free-standing 2H-MoS2 monolayer with an adsorbed Cr atom by r²SCAN+rVV10 (remark: not checked against measurements) → binding energy of the free neutral atom to the sheet (positive if bound) 1.38 eV